Formula	Space group	Functional	Result	measured
CaSi<sub>4</sub>O<sub>9</sub>	C2, No. 5	r2SCAN meta-GGA	density ρ 2.50 g/cm3; decomposition energy (negative if stable) 61 meV atom⁻¹; cohesive energy 6.36 eV per atom	-
KHf<sub>4</sub>Cu<sub>2</sub>Si<sub>4</sub>P<sub>2</sub>Se<sub>2</sub>F	I4/mmm, No. 139	r2SCAN+rVV10	density ρ 7.22 g/cm3; decomposition energy (negative if stable) 82 meV atom⁻¹; cohesive energy 5.42 eV per atom; N(E<sub>F</sub>) 0.15 per eV per atom	-
Mo<sub>12</sub>C	P4/nmm, No. 129	r2SCAN meta-GGA	density ρ 10.01 g/cm3; decomposition energy (negative if stable) 35 meV atom⁻¹; cohesive energy 5.76 eV per atom; N(E<sub>F</sub>) 0.50 per eV per atom	-
pyrite-type IrO<sub>2</sub>	-	r2SCAN meta-GGA	density ρ 12.78 g/cm3; decomposition energy (negative if stable) 82 meV atom⁻¹; cohesive energy 5.14 eV per atom; N(E<sub>F</sub>) 0.48 per eV per atom	IrO2 (tetragonal, P42/mnm): density 11.66 g/cm³, cohesive energy 4.6736 eV per atom (0 K)
Hf<sub>3</sub>GeSi<sub>5</sub>	Cmcm, No. 63	r2SCAN meta-GGA	density ρ 8.40 g/cm3; decomposition energy (negative if stable) 26 meV atom⁻¹; cohesive energy 5.69 eV per atom; N(E<sub>F</sub>) 0.21 per eV per atom	-
Zr<sub>2</sub>Sb	I4/mmm, No. 139	r2SCAN meta-GGA	density ρ 7.42 g/cm3; decomposition energy (negative if stable) -26 meV atom⁻¹; cohesive energy 5.37 eV per atom; N(E<sub>F</sub>) 0.63 per eV per atom	-
pyrochlore Lu<sub>2</sub>Ge<sub>2</sub>O<sub>7</sub>	Fd-3m, No. 227	r2SCAN meta-GGA	density ρ 8.53 g/cm3; decomposition energy (negative if stable) -41 meV atom⁻¹; cohesive energy 6.14 eV per atom	-
SrTaN<sub>2</sub>	P2<sub>1</sub>/m, No. 11	r2SCAN+rVV10	density ρ 8.08 g/cm3; decomposition energy (negative if stable) 116 meV atom⁻¹; cohesive energy 6.26 eV per atom; N(E<sub>F</sub>) 0.29 per eV per atom	-